First-principles data

PBEsol on HSE06 geometries gives Al-site Ga paired with Al-site Ge in AlN (charge 0, spin 1/2, about Cs symmetry, nucleus: Al with 4 N at 1.86 to 1.89 Å, 3.19 Å from the atom with the most spin) (remark: this charge is never the stable one) a ²⁷Al C<sub>Q</sub> of 1.66 MHz and an atomic spin population (Voronoi partitioning) of 0.015 electrons.
hybrid DFT (HSE06) predicts that Mg on Al's site next to Zr on Al's site in alpha-Al2O3 [R-3c] (charge -1, spin 1/2, about C1 symmetry, nucleus: Al with 6 O at 1.80 to 2.00 Å, 3.27 Å from the atom with the most spin) has a ²⁷Al C<sub>Q</sub> of -4.42 MHz, an EFG asymmetry parameter η of 0.69, an atomic spin population (Voronoi partitioning) of 0.006 electrons, a local s-channel spin population (PAW-sphere projection) of 0.002 electrons, a N<sub>p</sub>↑ − N<sub>p</sub>↓ in the atom's PAW sphere of 0.001 electrons and a N<sub>d</sub>↑ − N<sub>d</sub>↓ in the atom's PAW sphere of 0.002 electrons.